First-principles data

Task: estimate the rev-vdW-DF2 result for AlH(CH3)2* → AlH(CH3)* + CH3* on Al-terminated Al3Ta(110) with 8.6 CH3O nm⁻² preadsorbed (slab area 1.4 × 10⁻¹⁴ cm² per cell) (remark: this method missed its lab check on clean surfaces' barriers; the surface itself rearranges; the layer rearranges into a lower form than its reference; an adsorbed state may be short-lived; the layer rearranges into a higher form than its reference, and a lower one may exist; the layer has a lower arrangement that the search missed; only an estimate, as no saddle converged).
Answer: reverse barrier referenced to the products adsorbed separately 1.08 eV